First-principles data

HSE06 hybrid DFT predicts that gamma-germanium nitride in Fd-3m (+1% uniaxial strain along [001]) has a calculated min. direct gap of 3.431 eV, a strain energy Es of 0.950 meV per atom and a uniaxial stress (+ tensile, − compressive) of 3.100 GPa.
HSE06 hybrid DFT predicts that Nb3ZnPt4 in I4/mmm has a volume per atom of 16 A^3/atom.
r2SCAN meta-GGA predicts that PdRuNb in P6_3/mmc has a ρλ product along [001] of 9.969 10⁻¹⁶ Ω m².
GGA-PBEsol gives PdIr2Zr in P4/mmm an E_f of -0.7 eV/atom.
HSE06 hybrid DFT predicts that Bi3AuCu2Ba6 in Immm (remark: without LO-TO splitting) has a highest Γ-point phonon frequency of 97 1/cm.
PET-MAD-S 1.6+D3(BJ) (machine-learned potential) gives Ir3Rb2CsS6 in Cm (+2% biaxial strain in the (001) plane, other dimensions held) a strain energy Es of 10.38 meV per atom and an avg. in-plane stress (+ = tension) of 3.731 GPa.
RS-DDH gives orthorhombic tridymite (silica) in C222_1 (at 3 GPa) a calculated Eg of 10.2 eV. Experiment gives SiO2 (phase not stated) at ambient pressure a band gap of 9.0 eV (300 K).
GGA-PBEsol predicts that ordered Sc0.25Al0.75N in P3m1 has a volume per atom of 11 A^3/atom.
PET-MAD-S 1.6 (machine-learned potential) predicts that Bi2Pd8PtNi in C2/m (at 1.5 GPa) has a lowest zone-centre optic mode frequency (negative when imaginary) of 65.14 1/cm.
r2SCAN+SOC predicts that LuCuAl in P63mc (on the lattice of LuCuSn) has a density of states N(E) averaged over approximately EF ± 0.2 eV of 0.527 states/eV per atom.
PET-MAD-S 1.6 (machine-learned potential) predicts that ZrLaSbO6 in P312 has an elastic stiffness constant C44 of 56.38 GPa, an isotropic Poisson ratio (VRH) of 0.315, a longitudinal wave velocity of the polycrystalline aggregate of 5.998 km s⁻¹, a shear sound speed (polycrystalline) of 3.120 km s⁻¹ and an elastic-constant Debye temperature TD of 426.3 K.
SCAN gives ScBa2AsS2O4 in I4/mmm (remark: doubtful: it includes the strain energy of another functional's geometry) an E_f of -2.2 eV/atom.
HSE06 hybrid DFT gives Al2In2NSb3 in P3m1 a bulk modulus B0 of 58 GPa.
GGA-PBEsol gives AlBa3N3 in P6_3/m a volume per atom of 22 A^3/atom.
GGA-PBEsol gives HgRh2Nb in I4/mmm (+2% biaxial strain in the (001) plane, other dimensions held) (remark: without LO-TO splitting) a highest Γ-point phonon frequency of 169 1/cm.
vdW-DF-cx gives Cu2AgHf3 in P4/mmm a density of states N(E) averaged over approximately EF ± 0.2 eV of 1.285 states/eV per atom.
GGA-PBEsol gives Hf3Au2 in I4/mmm an E_f of -0.4 eV/atom.
PET-MAD-S 1.6 (machine-learned potential) gives ordered Ga0.6In0.4P0.8Sb0.2 in Imm2 a lowest zone-centre optic mode frequency (negative when imaginary) of 44.05 1/cm.
GGA-PBEsol predicts that Pb2CsF5 in I4/mmm has a calculated min. direct gap of 3.586 eV.
HISS gives SnScMg2 in P4/mmm a bulk modulus B0 of 62 GPa.
SevenNet-l3i5 (machine-learned potential) predicts that Nb2TaTi in Pmmm has a Hill shear modulus of 9.41 GPa, an E_Hill of 27.68 GPa, an isotropic Poisson ratio (VRH) of 0.471, a longitudinal wave velocity of the polycrystalline aggregate of 4.240 km s⁻¹, a shear sound speed (polycrystalline) of 0.991 km s⁻¹ and an elastic-constant Debye temperature TD of 128.7 K.
r2SCAN meta-GGA predicts that Ga4AuCuLa6 in I4/mmm has a density of states N(E) averaged over approximately EF ± 0.4 eV of 0.778 states/eV per atom, a largest normal-mode wavenumber at the simulation cell's Brillouin-zone center of 149.3 1/cm and an energy of mixing ΔE_mix (reference states: La3AuGa2 and La3CuGa2, both in space group P4/mmm) of 2.738 meV per atom.
HSE06 hybrid DFT gives AgLa2P2O in C2/m a calculated min. direct gap of 0.636 eV and a reciprocal of the direction-averaged inverse hole effective mass of 0.560 m0.
HSE06 hybrid DFT predicts that Nb3Ta2CN4 in P3m1 (on the lattice of Ta2W3CN4) has a density of states N(E) averaged over approximately EF ± 0.2 eV of 0.184 states/eV per atom.